First-principles data

With r2SCAN+rVV10, we obtain for a shorted capacitor of tetragonal (P4mm) PbZr0.5Ti0.5O3 (001) between SrO-ended SrVO3(001) electrodes (17 cation planes thick, ending in (Zr,Ti)O2, ordered alloy, cubic perovskite SrVO3 strained to fit the film, abrupt single-domain model, at the interface that the polarization points toward) (remark: not checked against measurements) an areal density of contacts between titanium in the film and strontium in the electrode of 12.6 per nm², a closest Ti(film)···Sr(electrode) contact of 3.56 angstrom, an average length of interfacial contacts between Ti atoms of the film and Sr atoms of the electrode of 3.56 angstrom, an areal density of contacts between zirconium in the film and strontium in the electrode of 12.6 per nm², a closest Zr(film)···Sr(electrode) contact of 3.61 angstrom and an average length of interfacial contacts between Zr atoms of the film and Sr atoms of the electrode of 3.61 angstrom.